DFT results

formula & space group & theory & remark & energy relative to the composition-weighted average of Ti₂O₃ and Ti₂S₃ in their Immm forms [meV per atom] \\
\hline
Ti₂SO₂ & C2, no. 5 & AM05+U & doubtful: it includes the strain energy of another functional's geometry & 168.8 \\